Formula & Space group & Case & Theory & Remark & Result \\
\hline
WS3 & Pm-3m & +2.4% biaxial strain in the (111) plane, other dimensions held & rev-vdW-DF2 & - & strain energy 18.80 meV atom⁻¹; mean biaxial stress (tension positive) 4.688 GPa \\
Sc$_2$GaAlN$_4$ & P3m1, no. 156 & -2% equibiaxial strain in (0001) & PBEsol & - & strain energy 8.409 meV atom⁻¹; mean biaxial stress (tension positive) -5.542 GPa \\
Re$_2$FeCu & Pmm2, no. 25 & -3.6% strain along [001], no Poisson relaxation & MACE-MPA-0 (machine-learned potential) & - & strain energy 26.89 meV atom⁻¹; σ$_{uniaxial}$ (tensile > 0) -19.32 GPa \\
InGaAl4N6 & P3m1, #156 & (0001) biaxial strain, ε = -0.75% & PET-OMat-S (machine-learned potential) & - & strain energy 1.626 meV atom⁻¹; mean biaxial stress (tension positive) -3.030 GPa \\
alpha-quartz SiO2 & P3221 & +1.6% biaxial strain in the (0001) plane & PW91 & doubtful: it includes the strain energy of another functional's geometry & strain energy -6.530 meV atom⁻¹ \\
Li$_2$AuGe & F$\bar{4}$3m, no. 216 & +0.8% axial strain in the [001] direction & PET-OMAD-S (machine-learned potential) & - & strain energy 0.083 meV atom⁻¹; σ$_{uniaxial}$ (tensile > 0) 0.214 GPa \\
silver copper sulfide & Pnma, no. 62 & +1.5% strain along [010], no Poisson relaxation & PET-OMAD-S+D3(BJ) (machine-learned potential) & doubtful: it relaxed to a cell whose proportions differ from the given one's by over 8% & strain energy 1.792 meV atom⁻¹; σ$_{uniaxial}$ (tensile > 0) 2.415 GPa \\
Ga4AlAs3Sb2 & Cm & +1.6% biaxial strain in the (001) plane & SevenNet-l3i5 (machine-learned potential) & - & strain energy 3.454 meV atom⁻¹; mean biaxial stress (tension positive) 1.308 GPa \\
ordered In$_{0.25}$Ga$_{0.25}$Al$_{0.5}$As$_{0.5}$Sb$_{0.5}$ & Pm, No. 6 & +2.4% biaxial strain in the (001) plane, other dimensions held & PBE & - & strain energy 11.21 meV atom⁻¹; mean biaxial stress (tension positive) 2.536 GPa \\
ScCu$_2$GaO$_4$ & P$\bar{3}$m1, no. 164 & -3% equibiaxial strain in (0001) & MACE-MPA-0 (machine-learned potential) & - & strain energy 15.00 meV atom⁻¹; mean biaxial stress (tension positive) -6.630 GPa \\
Ni$_9$GaAl$_2$ & P4/mmm, no. 123 & +1% axial strain in the [100] direction & SevenNet-l3i5 (machine-learned potential) & - & strain energy 0.411 meV atom⁻¹; σ$_{uniaxial}$ (tensile > 0) 1.177 GPa \\
magnesium germanium nitride & P3m1, no. 156 & +3% strain along [0001], no Poisson relaxation & LDA & - & strain energy 9.414 meV atom⁻¹; σ$_{uniaxial}$ (tensile > 0) 8.384 GPa \\